Simulation summary

Within HISS, the As_2O≡Ga• defect near the interface of Al2O3 on cation-ended In0.5Ga0.5As(001) (depth 0.3 Å in In0.5Ga0.5As from interface 2, between its lower cation-terminated (001) face and Al2O3) (remark: one site in one model; one charge is only metastable; the same calculation in HSE06 failed its lab check on Si and SiC) is found to have a thermodynamic charge-state transition energy (+1/0) from the valence band top of In0.5Ga0.5As of 1.40 eV.